DFT results

Within PBEsol ΔSCF on r2SCAN+rVV10 geometries, an N atom (bonded to 2 C and Hf) of intact adsorbed HfCp(NMe2)3 on bare β-Si3N4(0001) (coverage 0.67 per nm²) (remark: its lab check passed, but had no case like this; the surface is metastable, as it has a lower form; partly dissociated, with a bond stretched by over 18%; at best metastable, as a reacted form is lower) is found to have a N 1s binding energy (referenced to the vacuum level of the adsorbate-free surface, calibrated to one measured line) of 403.44 eV and a N 1s core-level shift with respect to the substrate line of 0.62 eV.